{"compound": "Co at the Cu/TiN coincidence phase boundary with (111) planes facing each other and Ti-terminated TiN", "system": "A = 0.66 nm² per solute, coincidence lattice of 4:3 surface meshes, azimuthal rotation 30°, TiN strained by -2.4% and -2.4%", "method": "PBEsol", "remark": "not checked against measurements; an idealized interface, with no sites tried inside the TiN", "energy change on moving the solute from a substitutional site in bulk Cu to the most stable segregation site [eV]": -0.44}
{"compound": "amorphous-phase Ga2O3", "system": "Ga atom (neighbours O at 1.88, 1.91 and 1.97 Å; nearest metal Ga at 2.81 Å; 1.73 Å from the defect) with the most spin in its sphere at an O vacancy (charge +1; the missing O was bonded to 3 Ga; nearest metals Ga at 1.7 Å, Ga at 2.3 Å, Ga at 3.1 Å, Ga at 3.3 Å and Ga at 3.6 Å)", "method": "HSE06 on r2SCAN geometries", "remark": "a learned potential made the glass; this form is never the stable one in HSE06", "s-like net spin within the atom's PAW radius [electrons]": 0.215, "p spin population ρp inside the atom's PAW sphere [electrons]": 0.142, "d component of the site-projected spin magnetisation (PAW sphere) [electrons]": -0.001}
{"compound": "zincblende Ge0.5Si0.5", "system": "Ga_Si, optimal growth conditions for doping, Ga at 0 eV and Si at 0 eV on a chemical-potential scale where the pure elements are 0", "method": "r2SCAN with HSE06 band edges + a hydrogenic model with r2SCAN's band mass", "remark": "not checked against measurements", "charge-state 0 formation energy (EF at the VB maximum) [eV]": 0.53}
{"compound": "amorphous InGaZnO4 (cooled at 3 K/ps)", "system": "In atom (bonded to 6 O; to 5 O without the defect; 2.88 Å from the defect) at interstitial H (charge -1; as a hydroxyl; nearest metals Ga at 2.4 Å, Zn at 2.6 Å, Ga at 2.6 Å, In at 2.7 Å and In at 2.9 Å)", "method": "LAK on r2SCAN geometries", "remark": "such values missed their lab check, which had only other elements; a learned potential made the glass; metals trap two of the electrons, and in HSE06 such forms are almost never as stable as charge +1; includes a lasting rearrangement of the glass; the sign means little, as η is near 1", "indium-115 quadrupolar coupling C_Q [MHz]": 81}
{"compound": "rutile TiO2", "system": "(110) film strained 25% of the way to the lattice of RhO2, space group Ima2", "method": "r2SCAN+rVV10", "remark": "not checked against measurements; its symmetry isn't settled", "O-projected weight of the valence band edge": 0.98, "Ti-projected weight of the conduction band edge": 0.97}
{"compound": "a-Si3N4 with 4.3 NH2/nm² and 4.3 NH/nm²", "system": "reaction Mo(MeCp)(CO)2(NO) → Mo(MeCp)(CO)(NO)* + CO (Mo(MeCp)(CO)2(NO) = dicarbonyl(methylcyclopentadienyl)(nitrosyl)molybdenum), surface cell area 1.16 nm², p = 10 Pa", "method": "transition-state theory on optB88-vdW//r2SCAN+rVV10", "remark": "r2SCAN+rVV10 missed its lab check on sticking probabilities; its edge-sharing tetrahedra may be unusually reactive; one patch of a glass that a learned potential made; the slab has a lower form", "log10(net TOF / s⁻¹) at 150 °C, without competing reactions": -5.6, "log10(net TOF / s⁻¹) at 250 °C, without competing reactions": -4.8, "log10(net TOF / s⁻¹) at 350 °C, without competing reactions": -4.3, "log10(net TOF / s⁻¹) at 450 °C, without competing reactions": -3.9}
{"compound": "gas-phase reaction SbH2(vinyl) → SbH2 + vinyl", "method": "PBE0-D3(BJ)", "d(Sb-C) to the leaving ligand in the reactant [angstrom]": 2.136, "sum of Wiberg-Mayer bond orders to the leaving ligand": 0.95, "relaxed force constant (1/compliance constant) of the scissile bond [N/m]": 225, "net Bader charge on the leaving group in the reactant [e]": -0.37, "vertical electronic dissociation energy (unrelaxed fragments) [kJ mol⁻¹]": 295}
{"compound": "bare (010) surface of NiSi (space group Pnma, b < a and b < c)", "system": "Cl atom (bonded to Sn, and to Ni of the surface) of intact adsorbed SnCl4, adsorbed at an areal density of 0.89/nm²", "method": "PBEsol ΔSCF on r2SCAN+rVV10 geometries", "remark": "not checked against measurements; the thin slab distorts; the surface is metastable, as it has a lower form; partly dissociated, with a bond stretched by over 18%; at best metastable, as a reacted form is lower", "Cl 2p3/2 binding energy shift relative to Cl bonded to Sn in gas-phase SnCl4 (work function of the adsorbate-free surface added) [eV]": -2.95}
{"compound": "Pt diffusion along the Σ5(210)[001] STGB in fcc Cu", "method": "PBEsol", "remark": "the same calculation in r2SCAN missed its lab check", "Em of the Pt–vacancy complex on Cu sites, ∥ [001] [eV]": 0.79, "Em of the Pt–vacancy complex on Cu sites, ∥ [1-20] [eV]": 0.85, "migration activation energy Em of interstitial(cy) Pt parallel to [001] [eV]": 1.26, "migration activation energy Em of interstitial(cy) Pt parallel to [1-20] [eV]": 1.65}
{"compound": "an N vacancy near the interface of Al2O3 on GaN(0001)", "system": "4.1 Å into the GaN from interface 1, the Ga face, (0001), of GaN against Al2O3, at a site bonded to 4 Ga", "method": "HSE06", "remark": "one site in one model", "M_tot (spin) for charge state 0 [Bohr magnetons]": 1, "shortest Ga···Ga separation across the vacancy, charge state 0 [angstrom]": 2.92, "largest Hirshfeld-projected spin on any one atom, an Ga atom, charge state 0 [Bohr magnetons]": 0.18}
{"compound": "amorphous SiO2 after drying, with exposed, strained Si and a free OH coverage of 1.4 per nm²", "system": "reaction MoO2Cl2 → MoO2Cl2* (in which the surface's O-Si bond parts) at a full inhibitor layer of butanethiol (bound by BuSH → C4H9S* + H*; 0.7 per nm²), A = 1.45 nm² per cell", "method": "rev-vdW-DF2//r2SCAN+rVV10", "remark": "not checked against measurements; an unconfirmed saddle; one patch of a glass that a learned potential made; the slab has a lower form", "apparent activation energy relative to the separated reactants [eV]": -0.41, "activation barrier relative to the adsorbed state [eV]": 0.12}
{"compound": "monoclinic (P21/c) HfO2 with Er on 12.5% of the cation sites and compensating vacancies on 3.12% of the O sites", "system": "stress-free, one quasi-random Hf28Er4O62 cell", "method": "r2SCAN", "remark": "not checked against measurements", "orientationally averaged ε∞": 4.43}
{"compound": "titanium-doped HfO2, monoclinic P21/c polymorph, 6.25% cation-site doping", "system": "epitaxial constraint: polar phase (111), biaxial strain +1%, orientation of lowest energy for this phase, 1 SQS, Hf30Ti2O64", "method": "LDA", "remark": "not checked against measurements; the monoclinic phase is strongly distorted", "total energy difference with respect to the Pca2_1 ferroelectric film [meV per formula unit]": 56.7}
{"compound": "two-Si-backed N dangling-bond trap near the Si3N4-on-Si(001) interface", "system": "4.3 Å into the amorphous Si3N4 from interface 2, total charge 0, reaction: N• + H2 → N-H + H", "method": "HSE06 + transition-state theory with a kT/h prefactor", "remark": "one path at one site in one model; not checked against measurements", "log10(k_rev/s⁻¹) with zero-point energy correction at 125 °C": 4.6, "log10(k_rev/s⁻¹) with zero-point energy correction at 400 °C": 8.2}
{"compound": "two-atom system of uncharged Zn and Tc in free space", "system": "lowest potential curve found, separated-atom asymptote set to zero", "method": "scalar-relativistic MP2", "remark": "not checked against measurements", "pair potential V(r) at r = 1.3 Å [eV]": 35.41, "pair potential V(r) at r = 1.4 Å [eV]": 23.37, "pair potential V(r) at r = 1.5 Å [eV]": 15.23, "pair potential V(r) at r = 1.6 Å [eV]": 9.691, "pair potential V(r) at r = 1.8 Å [eV]": 3.781, "pair potential V(r) at r = 2 Å [eV]": 1.532}
{"compound": "LuPd2Si", "space_group": "Pnma", "system": "r2SCAN structure, axes c < b < a", "method": "PBEsol", "ballistic conductance per unit area across the (111) plane [×10¹⁵ S/m²]": 0.254}
{"compound": "tungsten silicide (WSi2)", "system": "[1-11]-oriented step edge on the (110) face, C11b structure, unreconstructed, one layer high, from the vicinal (3 2 -1) surface with terraces 9.8 Å wide, second lowest-energy edge termination in PBEsol at midway chemical potentials, whose least coordinated atom is Si with 5 neighbours, with 1 more Si atom per period than the crystal and its terraces would have", "method": "PBEsol", "E_step(unrelaxed) − E_step(relaxed) per step period [meV]": 106, "additional missing neighbours per period along the step compared with the terraces (within 3.13 Å)": 4, "periodicity L along the step direction [angstrom]": 4.52, "step height h [angstrom]": 2.27}
{"compound": "amorphous Ga-Zn mixed oxide with a molar Ga-to-Zn ratio of 1:1", "system": "O atom (neighbours Zn at 1.92 Å (which has 4 O), Zn at 1.93 Å (5 O), Zn at 1.99 Å (4 O), Zn at 2.07 Å (4 O); 2.49 Å from the defect) at interstitial H (charge 0; as H on metal; nearest metals Zn at 1.7 Å, Zn at 2.4 Å, Ga at 2.6 Å, Zn at 2.9 Å and Ga at 3.0 Å)", "method": "HSE06 on r2SCAN geometries", "remark": "a learned potential made the glass; this form is never the stable one in HSE06", "A_iso(¹⁷O) [MHz]": -41.4, "smallest-magnitude principal component of the oxygen-17 hyperfine interaction [MHz]": -20.5, "principal value of A(¹⁷O) with the second-largest magnitude [MHz]": -20.7, "largest-magnitude ¹⁷O A-tensor principal component [MHz]": -83.0}
{"compound": "TiN(100) (clean surface)", "system": "MoF6 adsorbed on a full inhibitor layer of ethanol (bound by EtOH → C2H5O* + ½ H2; 6.7 per nm²), less one molecule per cell,, surface cell area 1.78 nm², p = 10 Pa", "method": "transition-state theory on optB88-vdW//r2SCAN+rVV10", "remark": "not checked against measurements; with estimated vibrations", "log10 of the equilibrium fractional coverage by the intact molecule at 400 °C, ignoring reactions": 0.0}
{"compound": "tetragonal (P42/nmc) HfO2 with Al on 6.25% of the cation sites and compensating vacancies on 1.56% of the O sites, with the dopants filling adjacent cation planes in turn, normal to the polar phase's c axis", "system": "stress-free, Hf30Al2O63 cell", "method": "HSE06", "remark": "not checked against measurements; the tetragonal cell is distorted, and is tetragonal only on average", "calculated energy band gap (counting any defect levels) [eV]": 6.0}
{"compound": "adsorbed CH3CH(CH2)NC(CH3)NCH(CH3)CH3 on Al/Co-terminated CoAl(110)", "method": "optB88-vdW//rev-vdW-DF2", "remark": "the same calculation in rev-vdW-DF2 missed its lab check", "formation energy E_f with respect to gaseous CH4, NH3 and H2 [eV]": 5.10}
{"compound": "CuAu-I Ga0.5Al0.5As", "system": "Hf_Al, ordered phase of the alloy, optimal growth conditions for incorporation, chemical potentials of -2.08 eV (Hf) and -1.03 eV (Al) relative to their elemental references", "method": "r2SCAN with HSE06 band edges", "remark": "not checked against measurements", "charge-state +1 formation energy (EF at the VB maximum) [eV]": 1.04, "charge-state 0 formation energy (EF at the VB maximum) [eV]": 2.48, "charge-state -2 formation energy (EF at the VB maximum) [eV]": 6.97, "defect formation energy at mid-gap [eV]": 1.96}
{"compound": "monoclinic HfO2", "space_group": "P21/c", "system": "Ti on Hf's site next to a vacancy of O, charge -2, spin 1, on the O site with 4 Hf at a mean 2.20 Å, about C1 symmetry, nucleus: Hf with 6 O at 2.05 to 2.26 Å, 3.25 Å from the atom with the most spin", "method": "PBEsol on HSE06 geometries", "net spin within the atom's Voronoi cell [electrons]": 0.067}
{"compound": "clean CoSi2(111) with the surface stacking sequence Si/Co/Si", "system": "N atom (bonded to 2 C and Hf, and to Si of the surface; one of 3 alike) of intact adsorbed Hf(NMe2)4, adsorbed at an areal density of 0.91/nm²", "method": "r2SCAN ΔSCF on r2SCAN+rVV10 geometries", "remark": "its lab check passed, but had no case like this", "N 1s core-level binding energy (CLBE, Fermi-level reference, aligned to one measured peak) [eV]": 398.94}
{"compound": "amorphous In-Zn mixed oxide with a molar In-to-Zn ratio of 1:1", "system": "O atom (of those within 4 Å) whose 1s level changes most at an O vacancy (charge 0)", "method": "r2SCAN with a full core hole", "remark": "such values missed their lab check; a learned potential made the glass; some sites may ionize in a larger cell; some sites aren't minima in HSE06; some sites include a lasting rearrangement of the glass", "defect-induced shift of the O K-edge XANES centroid for the same atom (mean of 15 sites) [eV]": -0.06, "O K-edge XANES centroid shift vs. the same atom without the defect (min of 15 sites) [eV]": -0.27, "first-moment (centroid) shift ΔE of the O K-edge absorption versus the same atom in the defect-free host, highest of 15 sites [eV]": 0.34, "1σ width of the distribution of O K-edge absorption centroid shifts over 15 sites [eV]": 0.18, "shift of the intensity-weighted mean energy of the oxygen K-edge absorption from the same atom's defect-free value, averaged across the 5 sites where the absorber is bound to 2 In and 2 Zn [eV]": -0.12, "shift of the intensity-weighted mean energy of the oxygen K-edge absorption from the same atom's defect-free value, averaged across the 5 sites where the absorber is bound to 1 In and 3 Zn [eV]": -0.12}
{"compound": "gas-phase reaction SnCl4 + NH3 → SnCl3(NH2) + HCl", "method": "ωB97M(2)//PBE0-D3(BJ)", "remark": "not checked against measurements; the saddle lies below the separated products; the barrier from the reactants' complex may be much higher", "HTS − ΣH(separated reactants) at 298 K, one step [kJ mol⁻¹]": 63.0}
{"compound": "OH/H2O-terminated GaN(0001) (3:1, one ligand on every top Ga) after HF adsorption at 7.6 nm⁻²", "system": "surface area of 1.05 nm² per cell", "method": "RPBE//r2SCAN+rVV10", "remark": "a rebuilt layer, which a real surface needn't reach; the polar slab has an unscreened field; the starting surface has a lower form", "E_vac(modified) − E_vac(unmodified), each relative to the potential deep in the slab [eV]": 0.82}
{"compound": "bare W(110)", "system": "C atom (in C5O5W; bonded to O and W, and to 3 W of the surface; one of 2 alike) of the adsorbed product of the step W(CO)6 → W(CO)5* + CO*, coverage 0.88 per nm²", "method": "PBEsol ΔSCF on r2SCAN+rVV10 geometries", "remark": "its lab check passed, but had no case like this; the product may have lower forms", "C 1s core-level binding energy (CLBE, Fermi-level reference, aligned to one measured peak) [eV]": 284.61}
{"compound": "[GaCl2(H2O)4]⁺ dissolved in water", "system": "octahedral, spin multiplicity 1", "method": "ωB97M-V/SMD//B3LYP-D4 with no outer waters", "net atomic charge of gallium from intrinsic atomic orbitals [e]": 1.06, "average Cl ligand charge (IAO) [e]": -0.47, "mean IAO fragment charge per aquo ligand [e]": 0.22, "charge of the most positive hydrogen atom in the intrinsic atomic orbital basis [e]": 0.446}
{"compound": "gas-phase dissociative electron attachment e⁻ + CuCp(C2Me2) → Cu(C2Me2)⁻ (as loosely held pieces) + Cp", "system": "C2Me2: 2-butyne", "method": "PBE0-D3(BJ)//ωB97X-D3(BJ)", "remark": "not checked against measurements", "thermochemical reaction threshold ΔE(0 K) [eV]": 2.64}
{"compound": "amorphous indium gallium zinc oxide with an atomic ratio of In:Ga:Zn = 1:3:2", "system": "12 non-hydroxyl O atoms (those within 4 Å of the defect) at interstitial H (charge -1; as a hydroxyl; nearest metals Ga at 2.3 Å, Zn at 2.5 Å, Ga at 2.8 Å, Zn at 2.8 Å and Ga at 2.9 Å)", "method": "r2SCAN", "remark": "not checked against measurements; a learned potential made the glass; metals trap two of the electrons, and in HSE06 such forms are almost never as stable as charge +1; without the cell's charged background, about 0.2 eV higher per unit of positive charge", "average O 1s XPS binding-energy shift (initial-state approximation, referenced to the same atoms without the defect) [eV]": 0.04}
{"compound": "Sn_4 cluster on the clean AlN(10-10) surface", "system": "most favorable adsorption geometry found, cluster unreacted with the surface", "method": "rev-vdW-DF2", "remark": "the same calculation in r2SCAN+rVV10 missed its lab check; the program warned about an electronic state", "per-atom atomization energy of the supported cluster, to free atoms and the bare surface [eV]": 3.40}